First-principles data

We ran r2SCANh on nickel tungstate (P2/c, monoclinic) and found that its net spin moment is 0.00 μB/atom.

We ran r2SCAN+rVV10 on Ac$_4$GeSe$_3$ (I4/mmm, tetragonal) and found that its net spin moment is 0.00 μB/atom.

We ran HSEsol on CrIn$_7$Cu$_8$Se$_8$S$_8$ (C2, monoclinic) and found that its net spin moment is 0.09 μB/atom.

When Y$_6$TeO$_{12}$ (R$\bar{3}$, rhombohedral) is calculated with r²SCAN, the net spin moment is 0.00 μB/atom.

We ran HSE06 on Sn$_2$Ca$_3$O$_7$ (Cmc2$_1$, orthorhombic) and found that its net spin moment is 0.00 μB/atom.

When Al$_2$Zn$_3$Te$_6$ (R3, rhombohedral) is calculated with r2SCAN+rVV10, the net spin moment is 0.00 μB/atom.

When VGaSc$_2$O$_6$ (Ibca, orthorhombic) is calculated with r2SCAN+U, the net spin moment is 0.00 μB/atom.

We ran HSE06+D3 on Cd$_4$HgS$_5$ (R3m, rhombohedral) and found that its net spin moment is 0.00 μB/atom.

We ran r²SCAN on K2Si4O9 (P-1) and found that its net spin moment is 0.00 μB/atom.

When La$_3$Sb$_2$Te (Immm, orthorhombic) is calculated with PBEsol, the net spin moment is 0.00 μB/atom.

We ran r2SCAN+rVV10 on potassium pentafluorotellurate (Pbcm, orthorhombic) and found that its net spin moment is 0.00 μB/atom.

We ran r²SCAN on Ta11Ru4 (P42/mnm) and found that its net spin moment is 0.00 μB/atom.